Calculated properties

crystal; symmetry; functional; optical transition energy (median) [eV]
Ag2InGaO4; P-3m1; M06-HF; 16.40